When a Ga atom (bonded to 4 O; 3.96 Å from the defect) at interstitial H (charge +1; as a hydroxyl; nearest metals Ga at 2.4 Å, In at 2.6 Å, In at 2.7 Å, In at 3.0 Å and Ga at 3.1 Å) in amorphous oxide of In and Ga in the atomic ratio 1:2 is calculated with r²SCAN (remark: such values missed their lab check; a learned potential made the glass), the ⁷¹Ga quadrupolar coupling constant C_Q is 10.7 MHz and the quadrupole asymmetry parameter η is 0.77. When an N atom (bonded to 1 H at 1.01 Å and 2 Si at 1.67 to 1.72 Å; 5.7 Å from the defect's centre; 1.5 Å into the amorphous Si3N4 from the interface) at an N vacancy (charge 0; spin moment 1 μB; 1.2 Å into the amorphous Si3N4 from the interface) in a stack of Si3N4-on-silicon system with (111) substrate orientation is calculated with PBEsol ΔSCF on HSE06 geometries (remark: atoms' shifts narrowly missed their lab check; one small model of the interface; the mean of any spin-split line), the N 1s binding energy shift relative to the average inside the defect-free amorphous Si3N4 is 0.05 eV. We ran LAK on r²SCAN geometries on an O atom (bonded to 1 In and 2 Zn; to 2 In and 2 Zn without the defect; 3.04 Å from the defect) at an O vacancy holding one H (charge -1; as H on metal; the missing O was bonded to 3 In and 1 Zn; nearest metals In at 2.0 Å, In at 2.0 Å, Zn at 2.3 Å, In at 2.7 Å and Zn at 3.2 Å) in amorphous mixed oxide of indium, gallium and zinc in the atomic proportions 4:2:3 (remark: such values missed their lab check; a learned potential made the glass; it may ionize in a larger cell; metals trap two of the electrons, and in HSE06 such forms are almost never as stable as charge +1) and found that its NQCC C_Q for ¹⁷O is 2.97 MHz. We ran ωB97M-V/C-PCM//B3LYP-D4 on Sn-O bond breaking by H3PO4(aq) in SnO2 modeled as a Sn(OH)3-OSn(OH)3 cluster (microsolvated by 6 extra waters, 1 mol/L etchant, metal binds the entering ligand first) (remark: this method missed its lab check; includes the metal's uptake of water; the metal may hold too few waters; forms with a further bridge, which can be much lower, were left out) and found that its relative Gibbs energy of the pre-reactive complex (25 °C, separated reactants as zero) is -121.5 kJ mol⁻¹, its ΔG_TS1 relative to the sum of the isolated reactants (Sn–O bond making, T = 25 °C) is -83.8 kJ mol⁻¹, its ΔG(INT) relative to isolated reactants (bond unbroken, new metal-bound group other than H₂O, T = 25 °C) is -133.7 kJ mol⁻¹, its second-transition-state Gibbs free energy relative to the reactant asymptote, Sn-O forms and Sn-O breaks, 25 °C is -72.9 kJ mol⁻¹ and its G(product complex) − G(separated reactants) at 25 °C is -102.0 kJ mol⁻¹. When a complex of a vacant O site and C incorporated on the Al sublattice in alpha-Al2O3 (space group R-3c) (spin-polarized, total moment 0 μB at charge state +3 and 1 μB at charge state +2, not the lowest-energy structure but a metastable one at charge state +3) is calculated with HISS + one-dimensional multiphonon theory with HSE06 coupling (remark: one charge is never the lowest (negative U); the repulsion is overstated; such values missed their lab check badly, and real capture can be far faster), the hole capture cross section by direct multiphonon emission at room temperature for the defect in charge state +2 is 9.2e-23 cm². We ran r²SCAN ΔSCF on Ca on Hf's site next to S on O's site in monoclinic HfO2 (space group P21/c) (charge +2, on the O site with 3 Hf at 2.04 to 2.14 Å, atom: O with 1 S at 1.65 Å, 2 Hf at 2.09 to 2.48 Å and 1 Ca at 2.32 Å, 1.6 Å from the defect) (remark: such values missed their lab check) and found that its O 1s BE shift referenced to the same crystallographic site in the pristine host is 2.47 eV, its O 1s binding energy minus its site-averaged value in the defect-free lattice is 2.23 eV, its initial-state contribution to the O 1s core-level shift relative to the same site in the perfect crystal is 2.51 eV and its final-state relaxation contribution to the O 1s BE shift from the perfect-lattice value at the same site is -0.04 eV. We ran HSE on the Al–vacancy pair in cubic diamond (C) (charge -1, spin 1, about D3d symmetry, nucleus: Al with 6 C at 2.02 Å, part of the defect, 2.02 Å from the atom with the most spin) (remark: the isotropic part lacks core polarization) and found that its ²⁷Al principal hyperfine constant Aii (smallest in magnitude) is -80.8 MHz, its ²⁷Al principal hyperfine constant Aii (middle in magnitude) is -85.7 MHz and its principal ²⁷Al hyperfine coupling of largest magnitude is -85.7 MHz. When the band of the rock of CH3 bonded to N (mixed with the antisymmetric N-C stretch of CH3 bonded to N; the 3rd highest in wavenumber of 3 such; 2 modes per cell) at the reacting site after the step HfCp(NMe2)3 → Hf(C5H5)(NMe2)2* + NMe2* on clean p(2×2)-reconstructed Si(100) surface with asymmetric dimers (1.2 nm² surface cell) is calculated with GGA-PBEsol (remark: the product may have lower forms), the intensity-weighted band center in the harmonic approximation is 1027 cm^-1. We ran LAK on r²SCAN geometries on an O atom (bonded to 1 In and 2 Ga; 3.45 Å from the defect) at an O vacancy holding one H (charge -1; as H on metal; the missing O was bonded to 1 In and 2 Ga; nearest metals Ga at 1.3 Å, Ga at 2.0 Å, In at 2.2 Å, Ga at 3.5 Å and Ga at 3.6 Å) in amorphous oxide of In and Ga in the atomic ratio 1:5 (remark: such values missed their lab check; a learned potential made the glass; metals trap two of the electrons, and in HSE06 such forms are almost never as stable as charge +1) and found that its NQCC C_Q for ¹⁷O is 4.27 MHz. When Ni substituting for Si at the Si-core Lomer edge dislocation in SiC (space group F-43m) (Burgers vector 1/2⟨110⟩, line along ⟨110⟩, glide plane (001), core structure: 5/7 ring, one defect per 12.3 Å of line) is calculated with r²SCAN (remark: the crystal between the cell's cores is strongly sheared), the Ni nearest-neighbour distance at the dislocation core (q = 0) is 1.86 Å, the Loewdin partial charge of the nickel atom at the dislocation core, for overall defect charge 0 is 0.92 e, the Hirshfeld moment on the Ni atom at the dislocation core (q = 0) is 0.97 μB, the separation between the most favourable binding site and the centre of the dislocation core in charge state 0 is 2.5 Å and the excess Voronoi volume, in the undecorated dislocation core, of the lowest-energy site for defect charge 0 is 13.5 %. We ran r²SCAN on a vacancy of B next to interstitial H in BN (space group F-43m) (charge -1, C1 but nearly C3v symmetry, atom: the defect's H, with 1 N as neighbours) and found that its largest principal self-force constant with all other atoms frozen is 32.2 eV/Å², its on-site IFC (intermediate axis, other atoms fixed) is 6.03 eV/Å², its on-site IFC (softest axis, other atoms fixed) is 3.83 eV/Å² and its ΔZPE (H − D, harmonic approximation) is 92 meV. When a complex of a vacant Ga site and Be incorporated on the Ga sublattice in wurtzite GaN (space group P63mc) (net spin moment: 2 μB for charge 0, 3 μB for charge -1) is calculated with HISS (remark: the same atoms are lower as another defect; may be a broken-symmetry spin state; the spin is unsure; such values missed their lab check), the reorganization energy in charge state 0, from the optimized geometry of charge state -1 is 0.72 eV, the Huang–Rhys S of the final charge state 0 after a vertical transition at the geometry of charge state -1 is 18, the effective phonon frequency ħΩ for charge state 0 in the 0/-1 configuration coordinate diagram is 35 meV, the reorganization energy in charge state -1, from the optimized geometry of charge state 0 is 0.68 eV, the Huang–Rhys S of the final charge state -1 after a vertical transition at the geometry of charge state 0 is 16 and the effective phonon frequency ħΩ for charge state -1 in the 0/-1 configuration coordinate diagram is 36 meV.